Simulation summary

Within DFT-r2SCAN, Sc2O2(SeO3) (#14) is found to have a highest mode slope of 5.5 cm-1/GPa, a highest mode Gruneisen parameter of 0.57, a least Gruneisen parameter of modes from 50 cm-1 of -1.5 and a bulk modulus of 91 GPa.
Within DFT-r2SCAN, CrIr3 (#221) is found to have a highest mode slope of 1.6 cm-1/GPa, a highest mode Gruneisen parameter of 2.51, a least Gruneisen parameter of modes from 50 cm-1 of 2.3 and a bulk modulus of 314 GPa.
Within r2SCAN+U, In2CrVO6 (#146) is found to have a highest mode slope of 5.4 cm-1/GPa, a highest mode Gruneisen parameter of 1.59, a least Gruneisen parameter of modes from 50 cm-1 of 0.29 and a bulk modulus of 191 GPa.
Cu2MgSiS4 (I-42m) was studied in DFT-r2SCAN, where its highest mode slope equals 6.7 cm-1/GPa, its highest mode Gruneisen parameter equals 1.09, its least Gruneisen parameter of modes from 50 cm-1 equals -1.0 and its bulk modulus equals 81 GPa.
Within DFT-r2SCAN, Sm2SiO4Se (#57) is found to have a highest mode slope of 5.5 cm-1/GPa, a highest mode Gruneisen parameter of 0.65, a least Gruneisen parameter of modes from 50 cm-1 of -0.9 and a bulk modulus of 115 GPa.
ScZr6N8 (Fm-3m) was studied in DFT-r2SCAN, where its highest mode slope equals 3.9 cm-1/GPa, its highest mode Gruneisen parameter equals 1.52, its least Gruneisen parameter of modes from 50 cm-1 equals 0.55 and its bulk modulus equals 239 GPa.
Ru4Al3B2 (#123) was studied in DFT-r2SCAN, where its highest mode slope equals 2.6 cm-1/GPa, its highest mode Gruneisen parameter equals 0.96 and its bulk modulus equals 240 GPa.
NiTiO3 (R3c) was studied in r2SCAN+U, where its highest mode slope equals 3.3 cm-1/GPa, its highest mode Gruneisen parameter equals 0.84, its least Gruneisen parameter of modes from 50 cm-1 equals 0.63 and its bulk modulus equals 198 GPa.
LaIr2As2 (#129) was studied in DFT-r2SCAN, where its highest mode slope equals 4.5 cm-1/GPa, its highest mode Gruneisen parameter equals 2.75, its least Gruneisen parameter of modes from 50 cm-1 equals 0.8 and its bulk modulus equals 163 GPa.
TbZrSb (#139) was studied in r2SCAN+rVV10, where its highest mode slope equals 2.6 cm-1/GPa, its highest mode Gruneisen parameter equals 1.04, its least Gruneisen parameter of modes from 50 cm-1 equals 0.7 and its bulk modulus equals 86 GPa.
Within r2SCAN+U, TiV2O4 (#227) is found to have a highest mode slope of 4.0 cm-1/GPa, a highest mode Gruneisen parameter of 1.03, a least Gruneisen parameter of modes from 50 cm-1 of -0.63 and a bulk modulus of 181 GPa.
CdBeS2 (#122) was studied in DFT-r2SCAN, where its highest mode slope equals 11.0 cm-1/GPa, its highest mode Gruneisen parameter equals 1.59, its least Gruneisen parameter of modes from 50 cm-1 equals -0.7 and its bulk modulus equals 76 GPa.
antiperovskite Sr3GeO (#62) was studied in r2SCAN+rVV10, where its highest mode slope equals 9.8 cm-1/GPa, its highest mode Gruneisen parameter equals 1.34, its least Gruneisen parameter of modes from 50 cm-1 equals -0.1 and its bulk modulus equals 51 GPa.
Within DFT-r2SCAN, AuPO4 (#15) is found to have a highest mode slope of 3.2 cm-1/GPa, a highest mode Gruneisen parameter of 0.07, a least Gruneisen parameter of modes from 50 cm-1 of -0.8 and a bulk modulus of 25 GPa.
Within DFT-r2SCAN, A15 Zr3Sn (#223) is found to have a highest mode slope of 0.9 cm-1/GPa, a highest mode Gruneisen parameter of 0.41, a least Gruneisen parameter of modes from 50 cm-1 of 0.41 and a bulk modulus of 105 GPa.
Within DFT-r2SCAN, La3ZnO6 (#36) is found to have a highest mode slope of 3.5 cm-1/GPa, a highest mode Gruneisen parameter of 0.70 and a bulk modulus of 109 GPa.